First-principles data

Crystal	Symmetry	Functional	Remark	net magnetization [Bohr magnetons per atom]
W8MnAl	Cmmm	r²SCAN	-	0.00
CsNiGe2Te6	P312	r2SCAN+rVV10	-	0.00
CuZn7Ge7TaO24	P1	r2SCANh	-	0.00
Ba2Nb4O7	I4/mmm	r²SCAN	the magnetic order is undecided	0.02
Ti6S7	Imm2	r2SCAN+rVV10	-	0.00
Ca4HfO4	P4/nmm	r²SCAN	-	0.00
Cu4GeO4	I-4m2	HSE06	-	0.00
GdHf16Ta(CN2)9N18	P3m1	r2SCANh	the magnetic order is undecided	0.11
Ca2MgAgCd2As4	C2/m	r²SCAN	-	0.00
Ag2MgSiS4	I-4	r²SCAN	-	0.00
ZnAlBO4	Pnma	r²SCAN	-	0.00
LiSr8Co14RuO32	Pm	HSEsol	the magnetic order is undecided	0.05